Computed values

DFT (r2SCAN) gives Bi substituting for Te in Cs2TeO3 (P3) (1 in 6) a net spin magnetic moment per cell of 1 μB and a largest on-site spin moment of 0.236 μB.
DFT (r2SCAN) gives a neutral missing Sc atom in InN2Sc (Pmc21) (supercell size: 32 atoms) a net spin magnetic moment per cell of 3 μB.